DFT results

With r2SCAN+rVV10, we obtain for the Wulff shape of antipolar orthorhombic (Pbca) HfO2 (long axis a, with water at a chemical potential of -1.5 eV from a free molecule's energy at 0 K, built from the faces (001), (010), (011), (100), (201), (210), (211)) (remark: not checked against measurements) a fractional surface area of the (210) facets of 10 %.